Calculated properties

[transition-state theory on RPBE with r2SCAN+rVV10's prefactor] a single Cu adatom on Cu(111) with Al in a quarter of its top layer (remark: not checked against measurements; the added element's arrangement is assumed): rate constant k_hop(25 °C) per path, easiest direction = 8.1e+10 s⁻¹